First-principles data

| Formula | Symmetry | Functional | Remark | Mean electron effective mass [m_e] |
|---|---|---|---|---|
| InAl3P4 | Pm | DFT (LDA) | doubtful | 0.32 |
| In7P5As2 | R3m | SCAN+rVV10 | - | 0.04 |